Calculated properties

Hg4S3Se in Pmn21 by r2SCAN+rVV10 => calculated energy band gap 0.00 eV
GaInSe2 in P63mc by the study of doping limits (r2SCAN+rVV10, against HSE06's band edges) => p-type pinning level E_pin − E_VBM -0.38 eV, upper limit of the Fermi level under n-type doping, measured down from the CBM -0.51 eV
Au4Ge5P3 in P1 by r2SCAN => ρ_calc 8.34 g/cm3, formation energy ΔEcp relative to the most competing phases 42 meV/atom, E_coh per atom 3.70 eV atom⁻¹, D(EF) 0.23 per eV per atom
O6Tl2W in P321 by HSE06 => magnetic moment 0.00 μ_B/atom
Ag2Cl8MnNa4 in C2/m by r2SCAN+rVV10 => volume per atom 22.4 A^3/atom
dichromium pentoxide in Pnma by r2SCAN+U => ρ_calc 3.47 g/cm3, formation energy ΔEcp relative to the most competing phases 62 meV/atom, D(EF) 0.07 per eV per atom
Mg3N12Sc10 in R3 by r2SCAN => bulk modulus K 174 GPa
marcasite-type RuAs2 in Pnnm by r2SCAN => magnetic moment 0.00 μ_B/atom
Li3BiZn2O6 in Fddd, neutral O vacancy by r2SCAN+rVV10 => change in total supercell magnetisation on introducing a vacancy 0.00 μB
CaNTl in P4/nmm by r2SCAN => ρ_calc 7.45 g/cm3, formation energy ΔEcp relative to the most competing phases 114 meV/atom, E_coh per atom 3.46 eV atom⁻¹, D(EF) 0.13 per eV per atom
GeSb4Se7 in C2/m by vdW-DF-cx (remark: without spin-orbit coupling) => calculated energy band gap 0.16 eV
Sr4Ce4O11(O2) in Pm by r2SCAN => ΔHf -3.25 eV atom⁻¹
NaThIr3Si3 in P4/nmm by r2SCAN+rVV10 => ρ_calc 10.68 g/cm3, formation energy ΔEcp relative to the most competing phases 17 meV/atom, E_coh per atom 6.50 eV atom⁻¹, D(EF) 0.40 per eV per atom
GdAg8Hg16Ga7S32 in P-42m by HSEsol (remark: the magnetic order is undecided) => site magnetic moment (max.) 6.97 μB, spontaneous magnetization 0.05 T
BaPd4Tc6Ti8 in P4/mmm by a learned potential, on a structure that the potential relaxed and DFT didn't => volume after relaxation with a machine-learning interatomic potential instead of DFT 17.20 A^3/atom, formation energy from a machine-learning potential on its own relaxed structure without DFT relaxation -0.473 eV atom⁻¹, MLIP energy above competing phases (MLIP-relaxed structure, no DFT relaxation) 107 meV/atom
Cu8O9Pd in C2/c by HSE06 => site magnetic moment (max.) 0.71 μB, spontaneous magnetization 0.00 T, ferromagnetic stabilization energy relative to the lowest competing magnetic order -16 meV per magnetic atom
Bi6NiRh2(010) in Pnnm, NM calculation by r2SCAN => WF 4.29 eV
cobalt ditelluride(111) in Pbcn, slab: large by RPBE => RPBE ΔE_ads(*H) 0.07 eV
Fe3Mn3Ni2Zr4 in P-6m2 by the RPA on formation and cohesion (on r2SCAN's orbitals) (remark: from hcp Zr and α-Mn) => random-phase-approximation (RPA) formation energy -0.22 eV atom⁻¹
LiNO2Zr2(0001) in P-3m1, sites: 1 by RPA, on RPBE's structures => RPA adsorption energy of H 0.13 eV
O12Tl2W3 in Pbcn by r2SCAN+U => volume per atom 19.6 A^3/atom
LiYTe2 in R-3m, interstitial H by r2SCAN => H binding energy (one added atom) -1.61 eV, ΔV on adding one H atom -4.6 Å3, change in total cell magnetisation on addition of one hydrogen atom 0.00 μB
BeLu2S4 in Pnma by r2SCAN => volume per atom 21.4 A^3/atom
As4Be2SiSn in Pc by r2SCAN => ρ_calc 4.68 g/cm3, E_coh per atom 3.61 eV atom⁻¹